formula  case  functional  remark  result
antipolar orthorhombic Pbca HfO2 with a barium cation fraction of 3.12% and a compensating oxygen-vacancy concentration of 1.56% of O sites  on a (111) polar-phase template at 0% epitaxial strain, in its own energetically favored orientation, one Hf31BaO63 quasirandom configuration  HSE06 on r2SCAN+rVV10 geometries  not checked against measurements  calculated band gap (counting any defect levels) 5.83 eV
loss of one H atom from adsorbed NH2N to the Mo(111) surface, leaving NHN* and H*  -  r2SCAN+rVV10//rev-vdW-DF2  not checked against measurements  reaction energy with each species adsorbed separately -0.42 eV
TS of SiCl(CH3)3 + Si(OH)(OSiH3)3 → Si(CH3)3(OSi(OSiH3)3) + HCl (gas phase)  singlet path; second reactant: a molecular model of a lone silanol; surface modeled: silica  ωB97X-D3(BJ)  -  imaginary frequency ν‡ (absolute value) 146 1/cm; Σq_Hirshfeld (atoms of reactant 1) -0.15 e
F⁺ fragment ion production via e⁻ + SiOF2 → SiOF + F⁺ + 2e⁻ in the gas phase  -  r2SCAN-D4//ωB97X-D3(BJ)  not checked against measurements  thermochemical reaction threshold ΔE(0 K) 23.56 eV
an O vacancy near the interface of SiO2 on the polar faces of 4H-SiC  5.3 Å into the amorphous SiO2 from interface 2, the C face, (000-1), of 4H-SiC against SiO2, at a site bonded to 2 Si  TASK  one site in one model; a metastable level in HSE06; the same calculation in HSE06 missed its lab check  +2/+1 trap level above the valence band edge of 4H-SiC 0.72 eV
B-doped m-HfO2 (P21/c), 12.5 cat% B, with 3.12% compensating O vacancies  stress-free, Hf28B4O62 SQS supercell, one configuration  GGA-PBEsol  not checked against measurements  smallest pseudocubic lattice constant 5.109 angstrom; pseudocubic lattice parameter bpc, with apc ≤ bpc ≤ cpc 5.132 angstrom; longest pseudocubic lattice constant 5.265 angstrom
reaction in which HF cleaves the Si–O bond of the borosilicate glass model fragment SiF3-OB(OH)2 in an aqueous medium  with 3 extra explicit water molecules and 1 M etchant, via an associative route  LC-ωPBE-D3(BJ)/SMD//B3LYP-D4  this method missed its lab check  Δ‡G at 25 °C (greatest increase from the reactants or any preceding local minimum) 34.1 kJ/mol; log₁₀(k_TST/s⁻¹) per bond (25 °C, [etchant] = 1 M) 6.8
bare GaN(10-10) surface  S atom (in C2H5S; bonded to C, and to Ga of the surface) of reacted EtSH (split into C2H5S (on Ga) and H (on N)), adsorbate coverage of 1.01 per nm²  r2SCAN+rVV10  other products may be lower  S–C bond length 1.83 angstrom; d(S–Ga_surf) 2.23 angstrom; height along the surface normal, measured from the adsorbate-free slab's topmost heavy atom 2.3 angstrom